Calculated properties

| crystal | symmetry | theory | volume [Å³ per atom] |
|---|---|---|---|
| ordered Ga0.25Al0.75N | Pm, No. 6 | r2SCAN | 10.7 |